Simulation summary

Task: estimate the DFT (r2SCAN) result for Ca5Ga6O14 in Cmc2_1.
Answer: depth of the self-trapped hole's level 2.52 eV and hole self-trapping energy 1.09 eV

Q: What does DFT (r2SCAN) give for low kalsilite (KAlSiO4)?
A: The depth of the self-trapped hole's level is 2.17 eV and the hole self-trapping energy is 0.71 eV.

Q: What does r2SCAN+rVV10 give for Tl3(CO3)F in P2_1?
A: The depth of the self-trapped hole's level is 1.34 eV and the hole self-trapping energy is 0.56 eV.